SrZnRhSn2 in P4/nmm | r2SCAN meta-GGA | lattice parameter a: 4.612 angstrom | unit-cell parameter c: 10.96 angstrom | crystallographic density Dx: 7.031 g/cm^3 | average distance from each atom to its closest neighbor: 2.822 angstrom | minimum interatomic distance: 2.606 angstrom
TaReSi in P-62m, (10-10) surface, 5.9 Å film | r2SCAN meta-GGA | specific surface energy: 2.82 J/m2